First-principles data

r²SCAN+rVV10 run on α-cristobalite SiO2(101) with 4.9 single silanols per nm², band of the antisymmetric Mo-C stretch of C bonded to Mo and O (mixed with the skeletal bend at C bonded to Mo and O; skeletal bend at Mo bonded to five C and O; 3 modes per cell) at the reacting site after the step Mo(CO)6 → Mo(CO)5* + CO, 1.6 nm² cell (remark: the product may have lower forms; less sure, as it couples to atoms that were held) finished: weight of the assigned motion in the band = 46 %
r²SCAN+rVV10 run on hydroxylated α-Al2O3(0001) slab carrying 15.3 bridging OH groups per square nanometre, reaction O-Ta(NtBu)(NEt2)2* + H2O → O-Ta(NtBu)(NEt2)(OH)* + HNEt2 (co-reactant's ligand exchange; following O-H* + Ta(NtBu)(NEt2)3 → O-Ta(NtBu)(NEt2)2* + HNEt2; the grafted Ta is bonded to one O and two OH of the surface), in-plane supercell area of 1.37 nm² (remark: not checked against measurements) finished: reaction energy after byproduct desorption, relative to the separated reactants = -0.36 eV, net energy change from isolated reactants to isolated products at the most favorable site examined = -0.86 eV, ΔE_rxn from separated reactants to products still adsorbed on the surface = -0.13 eV
transition-state theory with Eckart tunneling on r²SCAN-D4//ωB97X-D3(BJ) run on the gas-phase ligand exchange SnH(CH3)3 + SiH4 → SnH2(CH3)2 + SiH3CH3 (remark: not checked against measurements) finished: log₁₀ of the rate coefficient in cm³ molecule⁻¹ s⁻¹ at 100 °C in the high-pressure limit = -47.9, log₁₀ of the rate coefficient in cm³ molecule⁻¹ s⁻¹ at 200 °C in the high-pressure limit = -40.5, log₁₀ of the rate coefficient in cm³ molecule⁻¹ s⁻¹ at 300 °C in the high-pressure limit = -35.7, log₁₀ of the rate coefficient in cm³ molecule⁻¹ s⁻¹ at 400 °C in the high-pressure limit = -32.3
PBEsol on HSE06 geometries run on zinc-blende gallium(III) phosphide, substitutional germanium impurity at the phosphorus site (Ge_P), q = 0, S = 1/2, approximately C1 symmetry (remark: sensitive to the k-mesh) finished: total spin population on the Ga atoms = 0.22 electrons, total spin population on the Ge atoms = 0.16 electrons, total spin population on the P atoms = 0.61 electrons
RPBE on r²SCAN geometries run on titanium silicocarbide (Ti3SiC2) [P63/mmc, No. 194], substitutional palladium impurity at the carbon site (Pd_C) (remark: not checked against measurements) finished: Pd impurity formation energy, referenced to bulk Pd and diamond = 4.92 eV
HSE06 ΔSCF on r²SCAN+rVV10 geometries run on Si0.5Ge0.5(100)-(2×1), with one Cl on each dimer atom, Hf atom (bonded to 4 N, and to Cl of the surface) of intact adsorbed Hf(NMe2)4, coverage 0.82 per nm² (remark: not checked against measurements; one random arrangement of the alloy; at best metastable, as a reacted form is lower; less sure for a transition metal in a compound) finished: ΔBE(Hf 4f7/2) vs. Hf bound to 4 N in Hf(NMe2)4(g) = 0.92 eV
r²SCAN+rVV10//rev-vdW-DF2 run on CH2CH2OH on the (0001) surface of ruthenium precovered with 4.9 C2H5 species per nm², in-plane cell area 1.02 nm² (remark: the same calculation in rev-vdW-DF2 missed its lab check on clean surfaces; the layer has a lower arrangement that the search missed; the search may have missed a lower arrangement of the layer) finished: formation energy relative to CH4(g), H2O(g) and H2(g) = 1.72 eV, change in E_ads with respect to the pristine surface (positive = less strongly bound) = 0.55 eV
HISS run on cubic Y2O3 [Ia-3], Bi on Y's site, on the Y site with 6 O neighbours at a mean 2.28 Å, net spin 1 μB at charge -3 and 0 μB at charge -4 (remark: one charge is never the lowest (negative U); it has rearranged away from the named sites; the same atoms are lower as another defect; the host also self-traps holes; such values missed their lab check) finished: vertical emission energy for recombination of a valence band hole with the defect in charge state -4 = 4.78 eV
HSE06 ΔSCF on r²SCAN+rVV10 geometries run on hydroxylated anatase TiO2(001), with 4.7 terminal OH per nm², F atom (bonded to B; one of 3 alike) of intact adsorbed BF3, coverage 0.78 per nm² (remark: not checked against measurements; the real surface's full reconstruction is left out) finished: chemical shift ΔE_b of the fluorine 1s binding energy relative to fluorine bonded to boron in BF3 vapour = -3.74 eV
r2SCAN run on zinc-blende aluminum arsenide [F-43m, No. 216], hydrogen-carbon pair (H_i–C_As), charge -2, C2v symmetry, local vibrational mode: the 12th highest of 14, in a phonon gap (remark: its lab check passed, but had no case like this) finished: harmonic frequency = 269 cm-1, harmonic wavenumber ν̃ with the defect's carbon-12 atom replaced by carbon-13 = 268 cm-1
DD-PBE0 run on chlorine substituting for oxygen in amorphous indium gallium zinc oxide (In:Ga:Zn = 4:2:3), O site, d(In–O) = 2.05, 2.10, 2.11 Å in the defect-free cell (remark: a learned potential made the glass; not checked against measurements; one site in one model; one of its charges may have a lower form; includes a lasting rearrangement of the glass) finished: (1−/1+) charge transition level below the CBM = -0.62 eV
r2SCAN run on trimolybdenum silicide (Mo3Si) [Pm-3n, No. 223], nickel diffusing interstitially (remark: not checked against measurements) finished: migration barrier in all three dimensions = 0.52 eV, highest saddle-point energy along the Ni diffusion path relative to bulk Ni = 5.24 eV
LAK on r²SCAN geometries run on non-crystalline Ga2O3, O atom (bonded to 3 Ga; 2.67 Å from the defect) at interstitial H (charge -1; as H on metal; nearest metals Ga at 1.6 Å, Ga at 1.8 Å, Ga at 2.8 Å, Ga at 2.9 Å and Ga at 3.0 Å) (remark: such values missed their lab check; a learned potential made the glass; usually not the lowest form at this charge) finished: C_Q(¹⁷O) = 3.22 MHz
r2SCAN run on amorphous In-Ga-Zn-O (In:Ga:Zn = 2:1:1), O atom (bonded to 2 In, 1 Ga and 1 Zn; 3.98 Å from the defect) at interstitial H (charge +1; as a hydroxyl; nearest metals Zn at 2.5 Å, In at 2.6 Å, Zn at 2.7 Å, Ga at 2.9 Å and Zn at 2.9 Å) (remark: not checked against measurements; a learned potential made the glass; includes a lasting rearrangement of the glass; without the cell's charged background, about 0.2 eV higher per unit of positive charge; with the core hole its sign may differ) finished: O 1s binding energy shift in the initial-state approximation, relative to the O mean in the pristine film = 0.20 eV, initial-state contribution to the O 1s binding energy shift, referenced to the same atom with no defect present = 0.12 eV
r2SCAN run on Ge-doped GaSb (F-43m, 2.7×10²⁰ cm⁻³, 1.56% of Ga sites substituted), periodic doping, neutral charge state, lattice vectors held at pristine r2SCAN+rVV10 values, SOC off (remark: not checked against measurements) finished: ratio of free-electron concentration to dopant concentration = 1
r²SCAN+rVV10 run on tetragonal (P42/nmc) HfO2 with K on 6.25% of the cation sites and compensating vacancies on 4.69% of the O sites, stress-free, one quasi-random Hf30K2O61 cell (remark: the tetragonal cell is distorted, and is tetragonal only on average; the cell is held, and may deform if free) finished: ω_eff of the polar phonons = 221 cm-1
LAK on r²SCAN geometries run on amorphous In-Ga-Zn-O (In:Ga:Zn = 2:1:3), O atom (bonded to 1 In, 1 Ga and 2 Zn; 3.67 Å from the defect) at interstitial H (charge -1; as a hydroxyl; nearest metals Zn at 2.3 Å, In at 2.5 Å, Zn at 2.6 Å, In at 2.8 Å and In at 2.8 Å) (remark: such values missed their lab check; a learned potential made the glass; it may ionize in a larger cell; metals trap two of the electrons, and in HSE06 such forms are almost never as stable as charge +1; the sign means little, as η is near 1) finished: C_Q(¹⁷O) = 2.90 MHz
rev-vdW-DF2//r²SCAN+rVV10 run on W(110)-(2×1)-O (0.5 ML, threefold hollow sites) after adsorption of 21.2 F atoms/nm², removal of one surface atom as WOF4(g), surface area of 1.13 nm² per cell (remark: not checked against measurements; a rebuilt layer, which a real surface needn't reach; an upper bound) finished: lowest removal energy found among the sites, with any ligands supplied by the surface = 0.36 eV
rev-vdW-DF2 run on amorphous InGaZnO4 surface with 6.9 OH groups per nm², band of the Ga-O stretch of OH bonded to Ga (one mode per cell) at the reacting site after the step O-SiH2(NEt2)* + H2O → O-SiH2(OH)* + HNEt2 (earlier: SiH2(NEt2)2 binds at O-H and loses NEt2 as HNEt2), in-plane cell area of 1.2 nm² (remark: one small patch, and a learned potential made the glass; the product may have lower forms) finished: bond length averaged over the stretching bonds = 1.845 angstrom
harmonic transition-state theory on RPBE//rev-vdW-DF2 run on reaction Si2H6* + F* → SiH3SiH2* + HF* on Ru/Si-terminated CsCl-type RuSi(110) precovered with 12.3 F per nm², in-plane cell area 0.97 nm² (remark: the surface itself rearranges; the layer rearranges into a lower form than its reference; an adsorbed state may be short-lived; it may split as it lands; the layer has a lower arrangement that the search missed; may include a further rebuilding of the surface; only an estimate, as no saddle converged) finished: base-10 logarithm of the per-site forward rate constant in s⁻¹ at 200 °C and unit coverages = -10.7, base-10 logarithm of the per-site forward rate constant in s⁻¹ at 300 °C and unit coverages = -7.1, base-10 logarithm of the per-site forward rate constant in s⁻¹ at 400 °C and unit coverages = -4.5
DD-PBE0 on HSE06 geometries run on c-silicon, manganese-gold pair (Mn_i–Au_Si), charge +1, spin 3/2, about C3v symmetry, nucleus: Au with 4 Si at 2.34 to 2.50 Å and 1 Mn at 2.57 Å, part of the defect, 2.57 Å from the atom with the most spin (remark: transition-metal guests' couplings missed their lab check; may be spin-contaminated; sensitive to the k-mesh; the orbital term is left out, and may be large) finished: isotropic hyperfine parameter a for ¹⁹⁷Au = 21.0 MHz, b(¹⁹⁷Au) (A_∥ = A_iso + 2b) = 2.69 MHz
HSE06 run on boron nitride (BN) [F-43m, No. 216], vacancy-sulfur pair (V_B–S_N), lowest-energy configuration for each charge state (remark: not checked against measurements) finished: shift of the defect formation energy on -1.5% hydrostatic volume change, q = -1, Fermi level pinned at the valence band maximum = 233 meV, shift of the defect formation energy on +1.5% hydrostatic volume change, q = -1, Fermi level pinned at the valence band maximum = -238 meV, ΔE_f at -2% biaxial strain in the (001) plane, lowest-energy defect orientation, q = -1, E_F = E_VBM = 336 meV, ΔE_f at +2% biaxial strain in the (001) plane, lowest-energy defect orientation, q = -1, E_F = E_VBM = -721 meV, formation energy at -1% strain under [110] uniaxial stress relative to the unstrained crystal, charge state -1, energetically most favourable orientation, Fermi level at the valence band maximum = -39 meV, formation energy at +1% strain under [110] uniaxial stress relative to the unstrained crystal, charge state -1, energetically most favourable orientation, Fermi level at the valence band maximum = -273 meV
r2SCAN run on amorphous In-Ga mixed oxide with a molar In-to-Ga ratio of 1:2, O atom (neighbours Ga at 1.86 Å (which has 4 O), Ga at 1.89 Å (4 O), In at 2.17 Å (6 O)), melt-quench model no. 7, without defects (remark: not checked against measurements; a learned potential made the glass) finished: O 1s binding energy shift in the initial-state approximation, relative to the O mean in the pristine film = 0.17 eV
HSE06 ΔSCF on r²SCAN geometries run on diamond-cubic Ge [Fd-3m], S on Ge's site next to Sn on Ge's site, at the measured lattice, charge +2, atom: S with 3 Ge at 2.49 to 2.50 Å and 1 Sn at 2.65 Å, part of the defect (remark: such values missed their lab check, which had only other elements; one k-point can split like atoms by about 0.3 eV; less sure, as charge may have moved towards the hole) finished: S 2p core-level shift with respect to S_Ge in the 0 charge state = 1.17 eV